Within HSE, Y2O2(CN2) (P-3m1) is found to have a volume of 13.8 Å³/atom.
Within r²SCAN, MgCo16Ru47 (Cm) is found to have a shear modulus of 154 GPa and a Young's modulus of 389 GPa.
Cd₁₅Mg₈S₂₄Sr (-111) (P1, No. 1) was studied in r²SCAN, where its surface energy equals 0.49 J/m2.
LiNiSbO4 (Imma) was studied in HSE, where its calculated band gap equals 3.30 eV.
Within r²SCAN, with a core hole, C₃Li₄ (C2/m, No. 12) (element: C) is found to have a mean C 1s binding energy with a core hole of 283.08 eV and a range of the C 1s binding energies over the sites of 2.34 eV.
Within r²SCAN, alpha-quartz GeO2 (P3121) (no spin) is found to have a density of 4.26 g/cm³ and a cohesive energy of 4.95 eV/atom. Experimentally, GeO2 (hexagonal quartz-like, P3121) has a density of 4.28 g/cm³. Experimentally, GeO2 (hexagonal, P3121) has a cohesive energy of 4.9094 eV per atom (0 K).
Within r²SCAN, AlDyNi₄ (Cmmm, No. 65) (remark: 4f moments left out) is found to have a magnetic moment of 0.00 μB/atom. As measured, AlDyNi4 (CaCu5 type, P6/mmm) has a saturation moment per atom of 1.15 μB (polycrystal, 4 K, vibrating sample magnetometer).
The (10-12) surface of La3CuSiSe7 (P63) was studied in r²SCAN, where its surface energy equals 0.62 J/m2.
Within r²SCAN, from the Fermi surface, Rh₆Ti₅V (Immm, No. 71) is found to have a mean plasma frequency of 2.76 eV.
CaMg₆Y (100) (P4/mmm, No. 123) was studied in r²SCAN, where its surface energy equals 0.84 J/m2.
CuPd₂ (I4/mmm, No. 139) was studied in r²SCAN, where its shear modulus equals 55 GPa and its Young's modulus equals 148 GPa.
Within r²SCAN+rVV10, ordered Mg₀.₂Zn₀.₈Te (P3m1, No. 156) is found to have a bulk modulus of 49 GPa.
Within r²SCAN, YHf3N4 (R-3m) (rich: N) is found to have a surface energy of the lowest termination of the easiest face at the N-rich limit of 1.55 J/m² and a work function of the lowest termination of the easiest face at the N-rich limit of 1.86 eV.
Within r²SCAN+U, Sr8Fe8O23 (I4/mmm) is found to have a density of 5.47 g/cm³, an energy above competing phases of 2 meV/atom and a states at Fermi level of 0.07 per eV per atom.
Ba₇O₁₉Ti₆ (C2/m, No. 12) was studied in HSE, where its calculated band gap equals 3.73 eV.
CsCuS₄Y₂ (Cmcm, No. 63) was studied in DD-RSH-CAM with spin-orbit coupling, where its calculated band gap equals 2.61 eV.
Co2VTe2 (Pnma) was studied in r²SCAN+rVV10 (remark: the magnetic order is undecided), where its magnetic moment equals 0.00 μB/atom.
Cu2SnSe2S (Cc) was studied in HSE, where its calculated least direct gap equals 0.31 eV and its calculated band gap with spin-orbit coupling equals 0.27 eV.
GeO₄Ti (P-42₁m, No. 113) was studied in r²SCAN+rVV10, where its volume equals 9.8 Å³/atom.
As₂OSc₄ (101) (I4/mmm, No. 139) was studied in r²SCAN+rVV10, where its surface energy equals 1.15 J/m2.
Within r²SCAN, O₄SbSc (Cmmm, No. 65) is found to have a volume of 11.8 Å³/atom.
The (010) surface of ZnC4N2H14Br4 (P21/c) was studied in band alignment in G0W0 (on r²SCAN's bands) (remark: the crystal distorts in a learned potential), where its ionisation energy by G0W0 equals 8.33 eV and its electron affinity by G0W0 at the most stable face equals 2.90 eV.
Within r²SCAN+rVV10, Cu2GaSe3 (Cc) is found to have a volume of 21.0 Å³/atom.
The (102) surface of In3GaSb4 (I-42m) was studied in the study of adsorption in HSE06 (starting from r²SCAN+rVV10's structures), where its adsorption energy of NH3 by HSE06 equals -0.92 eV.
Within r²SCAN+rVV10, beta-NaFeO2-type cadmium germanium nitride is found to have a magnetic moment of 0.00 μB/atom.
β-niobium subcarbide (P-31m, No. 162) was studied in r²SCAN, where its formation energy equals -0.57 eV/atom. As measured, Nb2C (Co2N type) has a formation enthalpy of -44.5 kcal/mol, or -0.643 eV/atom (298 K).
Within RPBE, As₂Ba₂PPt₄ (114) (I-4m2, No. 119) is found to have an adsorption energy of H by RPBE of -0.12 eV, an adsorption energy of CO by RPBE of -1.169 eV and an adsorption energy of H less that of CO by RPBE of 1.05 eV.
Within GGA-PBEsol, GeTi (Pnma, No. 62) is found to have a formation energy of -0.67 eV/atom.
Within r²SCAN, LuNaO₆Ti₂ (Pmc2₁, No. 26) is found to have a shear modulus of 89 GPa and a Young's modulus of 226 GPa.
Ge₄Ti₃Zr₂ (P2₁/c, No. 14) was studied in r²SCAN, where its bulk modulus equals 141 GPa.
Within HSE, potassium metatitanate (Cmcm, No. 63) is found to have a calculated band gap of 5.19 eV.
Within r²SCANh, OSeZr (P2₁3, No. 198) is found to have a formation energy of -2.67 eV/atom.